First-principles data

A scandium atom occupying a hafnium lattice site in Cs$_{2}$Ag$_{2}$HfSe$_{4}$ (space group C222) (1 of 4 replaced) was studied in PET-OMat-S (machine-learned potential), where its energy of substitution equals 0.22 eV. Ni substituting for Cu (site 4 of 5) in CoCu7 (space group P2/m) (1 in 28) was studied in PET-OMat-S (machine-learned potential), where its energy of substitution equals -0.06 eV. Within BEEF-vdW, S substituting for Sb in Sc4AsSbBi2 (space group P2/m) (1 in 4) (remark: doubtful: it includes the strain energy of another functional's geometry) is found to have an energy of substitution of -1.82 eV. Within r2SCAN+SOC, a tin atom occupying an arsenic lattice site (next to 3 Hf and 3 Ta) in HfTa$_{3}$C$_{2}$As$_{2}$ (space group P3m1) (1 of 8 replaced) (remark: doubtful: it includes the strain energy of another functional's geometry) is found to have an energy of substitution of 2.09 eV. Mo substituting for V (site 3 of 3) in Ta4V3Rh (space group P4/mmm) (1 in 12) was studied in r2SCAN+rVV10, where its energy of substitution equals -0.45 eV. Within DFT-PBEsol, a cadmium atom occupying a zinc lattice site in AgZn$_{4}$In (space group F$\bar{4}$3m) (1 of 16 replaced) (remark: doubtful) is found to have an energy of substitution of 0.11 eV. Within PET-MAD-S 1.6 (machine-learned potential), a fluorine atom occupying a boron lattice site (site 3 of 3) in hP12-WB$_{2}$ (1 of 32 replaced) is found to have an energy of substitution of 1.73 eV. A bismuth atom occupying a platinum lattice site (site 1 of 2) in VPt$_{3}$S$_{8}$ (space group P$\bar{3}$m1) (1 of 9 replaced) was studied in r2SCAN+rVV10 (remark: doubtful: it includes the strain energy of another functional's geometry), where its energy of substitution equals 1.57 eV. Within DFT-r2SCAN, a titanium atom occupying a niobium lattice site in Nb$_{2}$Pt$_{9}$Au (space group P4/mmm) (1 of 8 replaced) is found to have an energy of substitution of -0.90 eV. A magnesium atom occupying a silver lattice site in Y$_{5}$Rh$_{2}$Ag (space group Fmmm) (1 of 4 replaced) was studied in DFT-PBEsol, where its energy of substitution equals 0.80 eV. A gallium atom occupying an aluminum lattice site (4-fold site) in La$_{2}$PdAl$_{2}$ (space group C2/m) (1 of 12 replaced) was studied in DFT-HSE06, where its energy of substitution equals -0.20 eV. Within DFT-PBEsol, Ta substituting for Mo in Sn2Mo2S7Te (space group Cm) (1 in 6) is found to have an energy of substitution of -1.05 eV. Rb substituting for Sr in double perovskite Sr2AlTaO6 (space group Fm-3m) (1 in 8) was studied in r2SCAN+D3(BJ)-ATM, where its energy of substitution equals 5.34 eV. An aluminum atom occupying a silicon lattice site in CaPd$_{2}$GeSi (space group I4mm) (1 of 5 replaced) was studied in PET-OMAD-S (machine-learned potential), where its energy of substitution equals 0.27 eV. A calcium atom occupying a potassium lattice site in KNbO$_{3}$ (space group Amm2) (1 of 6 replaced) was studied in r2SCAN+SOC, where its energy of substitution equals -1.83 eV. A zirconium atom occupying a tantalum lattice site (site 1 of 2) in 6R-TaSe$_{2}$ (space group R3m) (1 of 8 replaced) was studied in r2SCAN+rVV10, where its energy of substitution equals -1.68 eV. Within DFT-HSE06, a lead atom occupying a thallium lattice site (site 1 of 2) in ScTl$_{2}$SbTe$_{4}$ (space group P2/m) (1 of 8 replaced) (remark: doubtful: it includes the strain energy of another functional's geometry) is found to have an energy of substitution of 0.74 eV. Within DFT-r2SCAN, a sulfur atom occupying a chlorine lattice site in SrO$_{6}$Cl$_{2}$ (space group Fdd2) (1 of 8 replaced) is found to have an energy of substitution of -4.06 eV. An aluminum atom occupying a tin lattice site (4-fold site) in Pt$_{2}$AgSn$_{4}$ (space group R$\bar{3}$m) (1 of 16 replaced) was studied in r2SCAN+SOC (remark: doubtful: it includes the strain energy of another functional's geometry), where its energy of substitution equals -0.77 eV. Within DFT-r2SCAN, gallium on the germanium site (next to 1 S and 5 Te) in Ge6SSeTe4 (space group Pm) (1 of 24 replaced) is found to have an energy of substitution of -0.28 eV. Within vdW-DF-cx, an antimony atom occupying a copper lattice site in delafossite CuAlO$_{2}$ (space group R$\bar{3}$m) (1 of 13 replaced) (remark: doubtful: it includes the strain energy of another functional's geometry) is found to have an energy of substitution of 1.08 eV. Within r2SCAN+SOC, an iodine atom occupying a tellurium lattice site in Cu$_{2}$HgGeSe$_{2}$Te$_{2}$ (space group C2) (1 of 8 replaced) (remark: doubtful: it includes the strain energy of another functional's geometry) is found to have an energy of substitution of 0.47 eV. Within DFT-PBEsol, a lithium atom occupying a silicon lattice site in TaSi$_{2}$ (space group P3$_{2}$12) (1 of 18 replaced) is found to have an energy of substitution of 1.16 eV. Within DFT-PBEsol, a bismuth atom occupying a silicon lattice site in chalcopyrite ZnSiP$_{2}$ (1 of 8 replaced) is found to have an energy of substitution of 2.40 eV.